First-principles data

orthorhombic GeSe, Ni at the Ge position by DD-RSH-CAM (remark: this method missed its lab check) => only stable charge 0.00 e
non-crystalline In–Ga–Zn oxide with [In]:[Ga]:[Zn] = 4:2:3, In atom (neighbours O at 2.12, 2.19, 2.21, 2.24 and 2.30 Å; H at 1.83 Å; nearest metal Ga at 3.14 Å; 1.83 Å from the defect) at interstitial H (charge -1; as H on metal; nearest metals In at 1.8 Å, In at 2.1 Å, Zn at 2.5 Å, Ga at 2.5 Å and Zn at 3.2 Å) by LAK ΔSCF on r2SCAN geometries (remark: not checked against measurements; a learned potential made the glass; usually not the lowest form at this charge; without the cell's charged background, about 0.2 eV higher per unit of positive charge) => core-level In 3d binding-energy shift (relative to its element's mean in the defect-free film) -0.28 eV
gaseous Hf(NMe2)2⁺, doublet, cation of: bis(dimethylamido)hafnium by ωB97X-D3(BJ) => Hirshfeld charge on the Hf atom 0.84 e, Hirshfeld charge on each dimethylamido ligand 0.08 e, Hirshfeld spin population on the Hf atom 0.93, Hirshfeld spin population on each dimethylamido ligand 0.04
neutral P atom interacting with a neutral Pb atom in vacuum, lowest electronic state found, interaction energy divided by the bare nuclear Coulomb repulsion by scalar-relativistic r2SCAN (remark: not checked against measurements; lacks spin-orbit coupling, which matters here) => screening function (1.6 Å apart) 0.000877, screening function (1.8 Å apart) 0.000206, screening function (2 Å apart) -0.000135, screening function (2.2 Å apart) -0.000279
the reaction Ir(acac)(CO)2(g) + 3 NH3(g) → Ir(s) + 3 HCN(g) + 4 CO(g) + 13/2 H2(g), acac: acetylacetonate by optB88-vdW//rev-vdW-DF2 (remark: this method missed its lab check, putting depositions too far uphill) => electronic reaction energy 10.50 eV, reaction free energy with each gas at 1 bar (200 °C) 2.53 eV, reaction free energy with each gas at 1 bar (300 °C) 1.23 eV, reaction free energy with each gas at 1 bar (400 °C) -0.08 eV
rutile TiO2 in P4_2/mnm, Mo at the Ti position by r2SCAN with HSE06 band edges => highest stable charge 2 e, lowest stable charge -1 e
bare Ru(0001) surface, trichloro(cyclopentadienyl)hafnium adsorbed on a full inhibitor layer of acetic acid (bound by AcOH → C2H3O2* + ½ H2; 7.6 per nm²), surface cell area 1.57 nm² by transition-state theory on optB88-vdW//r2SCAN+rVV10 (remark: not checked against measurements; with estimated vibrations) => log10 of the rate constant of molecular desorption in s⁻¹ (150 °C) 12.4
diamond (C), interstitial Na atom, in the lowest-energy configuration along its migration path by PBEsol (remark: the same calculation in r2SCAN missed its lab check) => isotropic principal value of the elastic dipole (positive if it expands the crystal) (charge +1, Fermi level at the valence band top) 38.8 eV
fluorinated monoclinic HfO2(001), with 7.6 bridging F per nm², recoil ejection of HfF from the surface, kick along the outward normal to the group HfF as a whole with ligands that it shared with its neighbours, which has 4 Hf-O, 1 Hf-F and 1 F-Hf bonds to the surface and whose Hf lies 1.13 Å below the highest atom, 1.06 nm² cell at 0 K by r2SCAN molecular dynamics (remark: not checked against measurements; may be off, as the trajectory didn't conserve energy well) => outward kinetic energy left to the HfF2O once it has escaped (estimated after a recoil of 14.26 eV) 0.26 eV
neutral Zn atom interacting with a neutral Ru atom in vacuum, lowest electronic state found, interaction energy divided by the bare nuclear Coulomb repulsion by scalar-relativistic r2SCAN (remark: not checked against measurements) => screening function (0.7 Å apart) 0.0217, screening function (0.8 Å apart) 0.0146, screening function (0.9 Å apart) 0.0101, screening function (1 Å apart) 0.00704, screening function (1.1 Å apart) 0.00488, screening function (1.2 Å apart) 0.00338
F_O in amorphous In-Ga-Zn-O (In:Ga:Zn = 5:1:3), charge +1, as a fluoride ion, with F bonded to In at 2.14 Å, In at 2.15 Å, Zn at 2.47 Å by r2SCAN (remark: a learned potential made the glass) => highest harmonic wavenumber of the defect's atoms, with the host held 399 cm-1, Bader charge of that F -0.79 e
Mo(CO)5* dissociation into Mo(CO)4* and CO* on Mo(110) by RPBE//rev-vdW-DF2 (remark: the barrier may be too low, as DFT didn't follow the whole path) => activation barrier from the adsorbed reactant 0.13 eV